When In-site-doped InAs (F-43m) with 6.6×10²⁰ Mg atoms per cm³ (3.7% of that sublattice) (periodic array of neutral dopants, at the undoped r2SCAN+rVV10 lattice, no spin-orbit coupling) is calculated with TASK on r2SCAN geometries (remark: not checked against measurements), the ΔEV on doping (host-core aligned) is 0.031 eV, the remaining spectral weight at the top of the valence band is 99 %, the percentage contribution of magnesium to the valence band maximum (VBM) is 0.3 %, the shift of the conduction band minimum on doping, referenced to the host atomic cores is 0.117 eV, the Bloch character retained by the conduction band edge is 96 % and the CBM weight on Mg is 0.3 %.